Calculated properties

| Crystal | Space group | Case | Theory | Result |
|---|---|---|---|---|
| SrPuO₄ | R3̄m | (112̄0) surface, 7.8 Å thick film | r²SCAN | net magnetization 0.33 μB per atom |
| PdAu | Pmma | (100) surface, 7.0 Å film | r²SCAN | average DOS within approximately ±0.2 eV of the Fermi level 0.781 states/eV per atom |
| Hf2S3Se | - | sheet | r²SCAN | ionisation energy 6.44 eV |
| NaMgCuF₆ | P312 | - | PBEsol+DMFT | largest long-lived d-shell local moment in the paramagnetic state 1.791 μB; maximum equal-time d-shell moment 1.839 μB |
| CsRbGeCl₃Br | Amm2 | - | PBEsol | calculated E_gap 1.39 eV |
| ZnCd₃Hg₂S₄Se₂ | P1 | - | HSE06 | formation energy -0.60 eV/atom |
| MgZn₂O₃ | P3̄m1 | neutral vacant Zn site (site 2 of 2), 48 atoms per supercell | HLE16 | total magnetization of the cell 1.993 μB; max. atomic spin moment m_s 0.258 μB |
| La6CoZn2 | P-62m | neutral La vacancy (14-fold site), 27-atom cell, from the pure elements | r²SCAN | energy of formation 1.34 eV |